We ran HSE06 on r2SCAN geometries on a Zn atom (bonded to 4 O at 1.90 to 2.05 Å) in InGaZnO$_{4}$ with an amorphous structure (pristine, quenched model 3) (remark: such values missed their lab check; a learned potential made the glass) and found that its quadrupole coupling C_Q of ⁶⁷Zn is 22.2 MHz.